Simulation summary

According to HSE06 on r2SCAN geometries, an O atom (bonded to 3 Ga; 3.29 Å from the defect) (the lower in coupling of 2 such) at interstitial H (charge -1; as a hydroxyl; nearest metals Ga at 2.2 Å, Ga at 2.7 Å, Ga at 3.0 Å, Ga at 3.2 Å and Ga at 3.3 Å) in amorphous Ga2O3 (remark: such values missed their lab check; a learned potential made the glass; metals trap two of the electrons, and in HSE06 such forms are almost never as stable as charge +1; includes a lasting rearrangement of the glass) has a quadrupole coupling C_Q of ¹⁷O of 6.18 MHz.

At the ωB97M-V//ωB97X-D3(BJ) level, the gas-phase dissociative electron attachment e⁻ + GaMe2(OtBu) → GaMe(OtBu) + CH3⁻ (remark: not checked against measurements) shows a thermochemical threshold energy at 0 K of 3.11 eV.

At the ωB97M-V//r2SCAN+rVV10 with a CCSD(T) cluster correction level, the etch step (*Si)2SiF2 + HF(g) → (*Si)SiF3 + *SiH (HF breaking the Si-Si back bond; once the site has reacted with 1 F2) on silicon (100)-(2×1) with a single fluorine on each dimer atom (in-plane supercell area: 1.18 nm2) (remark: not checked against measurements) shows an adsorption energy before reaction (negative if bound) of -0.32 eV and a reaction energy (from the separated reactants to the product) of -1.31 eV.

At the HSE06 level, Mn on Si's site in β-Si3N4 (space group P63/m) (remark: this method missed its lab check on levels) shows a zero phonon line (hole capture at charge -2) of 2.89 eV, a relaxation energy (hole capture at charge -2) of 0.79 eV, a mean phonon energy (hole capture at charge -2) of 103 meV, a lower bound on the Huang Rhys factor (hole capture at charge -2) of 7.7, a classical barrier to nonradiative capture (hole capture at charge -2) of 1.38 eV and an emission peak if radiative (hole capture at charge -2) of 2.09 eV.

At the ωB97X-D3(BJ) level, gaseous HNCO (name: isocyanic acid) shows a C-O distance of 1.163 Å, a C-N distance of 1.211 Å and a N-H distance of 1.005 Å.

According to LAK on r2SCAN geometries, an O atom (bonded to 3 In and 1 Zn at 2.03 to 2.29 Å) in amorphous In-Ga-Zn-O (In:Ga:Zn = 5:1:6) (defect-free quenched configuration #1) (remark: such values missed their lab check; a learned potential made the glass) has a quadrupole coupling C_Q of ¹⁷O of 3.33 MHz.

At the r2SCAN+rVV10 level, antipolar o-Hf₀.₅Zr₀.₅O₂ (Pbca) containing 12.5% Gd and 6.25% Si on a cation basis plus compensating V_O on 3.12% of the O sublattice (fully relaxed, single Hf₁₃Zr₁₃Gd₄Si₂O₆₂ SQS) shows an effective coordination number of Si of 4.3, a mean bond length of Si of 1.706 Å, an effective coordination number of O of 3.0 and a mean bond length of O of 2.087 Å.

According to r2SCAN-D4//ωB97X-D3(BJ), the dissociative (e,2e) reaction of gas-phase TiOF₂ leading to neutral TiOF and the F⁺ ion (remark: not checked against measurements; an electronic state is unsure) has a thermochemical threshold energy at 0 K of 24.00 eV.

At the HSE06 ΔSCF on r2SCAN+rVV10 geometries level, a C atom (bonded to 3 H and N) of gaseous methylamine (MeNH2) (single molecule in vacuum) shows a core-level C 1s binding energy (from the vacuum level, calibrated to one measured line) of 291.62 eV and a core-level C 1s binding-energy shift (relative to C bonded to 4 H in gaseous CH4) of 0.78 eV.

According to ωB97X-D3(BJ), gaseous CCl2Br2⁻ (doublet, anion of: dibromodichloromethane) has a Hirshfeld charge on the C atom of -0.10 e, a Hirshfeld charge on each Cl atom of -0.10 e, a least positive Hirshfeld charge on one Br atom of -0.60 e, a most positive Hirshfeld charge on one Br atom of -0.11 e, a Hirshfeld spin population on the C atom of 0.46 and a Hirshfeld spin population on each Cl atom of 0.07.

At the r2SCAN+rVV10//rev-vdW-DF2 level, Mo(C₆H₆) on the Si-precovered (9.7 atoms nm⁻²), Si-terminated tetragonal MoSi₂(112) surface (periodic surface cell of 1.24 square nanometres) (remark: the same calculation in rev-vdW-DF2 missed its lab check on clean surfaces; the surface itself rearranges; the layer rearranges into a lower form than its reference; the layer has a lower arrangement that the search missed) shows a formation energy (against Mo(s), CH4(g) and H2(g)) of 5.30 eV and a change in adsorption energy from the clean surface (positive if weaker) of 0.18 eV.

At the B2GP-PLYP-D3(BJ)//ωB97X-D3(BJ) level, the gas-phase dissociation ZrCl3(OPh) → ZrCl2(OPh) + Cl (remark: not checked against measurements) shows a bond dissociation energy at 0 K of 5.03 eV.

According to HSE06, an O vacancy defect (Vac_{O}) in zincite (ZnO) (spin state with total moment 0 μB for defect charge +2 and 1 μB for defect charge +1) (remark: one charge is never the lowest (negative U)) has a mass-weighted displacement ΔQ between the charge states (+2/+1) of 6.24 amu^½ Å and a largest displacement of an atom between the charge states (+2/+1) of 0.38 Å.

According to PBEsol ΔSCF on HSE06 geometries, an O atom (bonded to 3 Hf at 2.06 to 2.22 Å; 3.3 Å from the defect's centre; 2.6 Å into the amorphous HfO2 from the interface) at an O vacancy (charge +2; 0.3 Å into the amorphous Al2O3 from the interface) in a stack of a-HfO₂ on a-Al₂O₃ (remark: atoms' shifts narrowly missed their lab check; one small model of the interface; includes a wider rearrangement of the stack; atoms move off their sites; the defect has rebonded away from its first site) has a final-state (screening) part of the O 1s shift (relative to the mean line inside the amorphous HfO2 without the defect) of 0.01 eV.

At the PBE0-D3(BJ)//ωB97X-D3(BJ) level, the gas-phase dissociation SeHPh → SePh + H (remark: not checked against measurements) shows a bond dissociation energy at 0 K of 2.95 eV.

According to r2SCAN+rVV10, a top Al atom (originally bonded to 3 F and 3 O) carrying 1 HCOO (the surface has 1 F fewer) on fluorinated (0001)-oriented alpha-phase Al₂O₃, fluorine areal density 10.2×10¹⁴ cm⁻² (1.37 nm² cell of a rebuilt version of the surface) (remark: the starting site has a lower form; the surface has many rebuilt forms, and lower ones may exist) has a Bader charge of the Al atom of 2.62 e, a total Bader charge of the ligands of -0.84 e, an outward displacement of the Al atom of -0.06 Å, a length of the Al atom's shortest bond to the surface of 1.82 Å and a number of the Al atom's remaining bonds to the surface of 5.

According to ωB97X-D3(BJ), gaseous RuO3 (name: ruthenium trioxide) has a Hirshfeld charge on the Ru atom of 0.79 e and a Hirshfeld charge on each O atom of -0.26 e.

According to PBEsol (partly with r2SCAN force constants) + T-matrix and Boltzmann transport, Nb substituting for C (Nb_{C}) in 4H-SiC (4H phase, Nb displaced from the quasi-cubic C site on relaxation, +1 charge state, without phonon-electron scattering, isotropic average) (remark: the same calculation in r2SCAN missed its lab check on dopants that give free carriers; the defect's scattering is probably a little low; from a small supercell, whose images affect the defect strongly) has a lattice thermal conductivity at 300 K (1e17 defects/cm³) of 421 W/(m K), a lattice thermal conductivity at 300 K (1e18 defects/cm³) of 389 W/(m K), a lattice thermal conductivity at 300 K (1e19 defects/cm³) of 270 W/(m K) and a lattice thermal conductivity at 300 K (1e20 defects/cm³) of 124 W/(m K).

According to rev-vdW-DF2, CO overlayer on θ-CuAl₂(001) with Al termination (periodic surface cell of 1.46 square nanometres) (remark: not checked against measurements; the surface itself rearranges; lies above a mixture of thinner and denser layers in rev-vdW-DF2) has a mean adsorption energy per adsorbate (negative if bound) (2.7 per nm²) of -0.92 eV, a mean adsorption energy per adsorbate (negative if bound) (9.6 per nm²) of -0.80 eV and a mean adsorption energy per adsorbate (negative if bound) (16.4 per nm²) of -0.50 eV.

According to RPBE, interstitial C at the coincidence interface of C54 TiSi2(001) with Ta-terminated WC-type TaN(0001) (one solute in every 1.38 nm², 7:19 surface cells coincident, 4.2° twist, TaN lattice strained by -1.2% and -1.8%, axes ordered from a (shortest) to c (longest)) (remark: the same calculation in r2SCAN missed its lab check; an idealized interface, with no sites tried inside the TaN; the conductor would break within itself first) has a Rice-Wang change in the work of separation per solute atom (negative if embrittling) (solute on the TiSi2 fracture surface) of -0.26 eV.

According to LDA, polar orthorhombic (Pca21) Hf₀.₅Zr₀.₅O₂ with La on 6.25% of the cation sites and F on 3.12% of the anion sites (mechanically free, single SQS configuration Hf₁₅Zr₁₅La₂O₆₂F₂, uniform polarization flip, spacer layers turn polar and polar layers turn into spacers) (remark: not checked against measurements) has an energy of the reversed state relative to the start, with the dopants left in place of 33.0 meV per formula unit and a spontaneous polarization (half the charge switched along c) of 51.5 μC/cm².

At the r2SCAN level, a Zn atom (bonded to 4 O; 3.39 Å from the defect) at an O vacancy (charge 0; the missing O was bonded to 1 Ga and 2 Zn; nearest metals Ga at 1.6 Å, Zn at 1.7 Å, Zn at 1.7 Å, Zn at 3.0 Å and Zn at 3.2 Å) in amorphous In-Ga-Zn-O (In:Ga:Zn = 5:1:3) (remark: such values missed their lab check; a learned potential made the glass) shows a quadrupole coupling C_Q of ⁶⁷Zn of 13.4 MHz and a field-gradient asymmetry η of 0.26.

According to PBE0-D3(BJ)//ωB97X-D3(BJ), gaseous AlCl2(NC4H8) (name: dichloro(pyrrolidino)aluminium) (remark: not checked against measurements) has an adiabatic ionization energy of 7.93 eV, an adiabatic electron affinity of 0.81 eV and an anion vertical detachment energy of 1.89 eV.

At the ωB97M-V//ωB97X-D3(BJ) level, the loss of F⁻ from RuF₂(OH) on gas-phase electron attachment to leave neutral RuF(OH) (remark: not checked against measurements) shows a thermochemical threshold energy at 0 K of 0.18 eV.

At the TASK on r2SCAN geometries level, InGaZnO₄ in the R3m structure with 25% Hf occupancy of the In positions (dopant density 3.1×10²¹ cm⁻³) (crystal with separate Ga and Zn layers, neutral dopants in a periodic supercell, undoped r2SCAN lattice parameters, without SOC) (remark: not checked against measurements) shows a number of free electrons per dopant of 1.

At the r2SCAN level, 1/2[1-10](111) slip in Cu₃Au (space group Pm-3m) (glide-plane interlayer distance 2.12 Å, biaxially stretched by 2% parallel to the slip plane) (remark: not checked against measurements) shows a unstable stacking fault energy (relaxed only along the normal) of 576 mJ/m², a fraction of the slip at the energy's maximum (relaxed only along the normal) of 0.53, a greatest restoring stress (relaxed only along the normal) of 6.61 GPa and a fault energy after the whole slip (relaxed only along the normal) of 152 mJ/m².

According to r2SCAN, the F dopant at the O site of amorphous In-Ga-O with cation ratio In:Ga = 1:1 (in place of an O atom that had three In neighbors at 2.05, 2.06 and 2.09 Å, Fermi level at the bottom of the conduction band, with 1/2 F₂ and 1/2 O₂ as references) (remark: a learned potential made the glass; not checked against measurements; one site in one model) has a formation energy (charge +1) of -1.04 eV.

According to PBE0-D3(BJ)//ωB97X-D3(BJ), the gas-phase dissociative ionization e⁻ + Zr(NH2)3(NMe2) → Zr(NH2)2(NMe2) + NH2⁺ + 2 e⁻ (remark: not checked against measurements) has a thermochemical threshold energy at 0 K of 15.17 eV.

According to transition-state theory on RPBE with r2SCAN+rVV10's prefactor, a H adatom on Ir(111) (remark: the same calculation in r2SCAN+rVV10 missed its lab check on barriers; only a scale, as the barrier is under 3 kT) has a rate per path of hopping in the easiest direction (400 °C) of 2e+12 s⁻¹.

At the r2SCAN+rVV10 level, an antiparallel bilayer of SnS2 on H-MoTe2 with its upper layer shifted 5/6 of the cell's long diagonal from AbA AcB stacking (sites lettered from the bottom, anions in capitals, strained to a common lattice, AbA BaC is at 1/3) (remark: not checked against measurements) shows an energy relative to AbA BaC stacking of 56.71 meV per unit cell, an interlayer spacing between the facing atomic planes of 3.706 Å and an electrostatic potential step (vacuum above minus below) of -35.0 mV.

According to rev-vdW-DF2//r2SCAN+rVV10, an inhibitor layer of tris(dimethylamino)(methyl)silane (bound by SiMe(NMe2)3 + H* → SiC5H15N2* + C2H7N) on a-SiO₂ slab with 4.1 surface OH per nm² (1.45 nm² periodic slab model) (remark: r2SCAN+rVV10 missed its lab check on layers' densities and losses; one patch of a glass that a learned potential made; the slab has a lower form) has a saturation coverage (until sites run out or further molecules gain over 0.7 eV less than the first) of 1.4 molecules per nm².

According to r2SCAN, a Ga atom (bonded to 4 O; 3.74 Å from the defect) at an O vacancy holding one H (charge -1; as H on metal; the missing O was bonded to 1 In, 1 Ga and 2 Zn; nearest metals Zn at 1.4 Å, Ga at 1.6 Å, Zn at 2.3 Å, In at 2.4 Å and Ga at 3.4 Å) in amorphous In-Ga-Zn-O (In:Ga:Zn = 1:3:2) (remark: not checked against measurements; a learned potential made the glass; it may ionize in a larger cell; metals trap two of the electrons, and in HSE06 such forms are almost never as stable as charge +1; without the cell's charged background, about 0.2 eV higher per unit of positive charge; with the core hole its sign may differ) has an initial-state Ga 1s binding-energy shift (relative to its element's mean in the defect-free film) of 0.22 eV and an initial-state Ga 1s binding-energy shift (relative to the same atom without the defect) of -0.14 eV.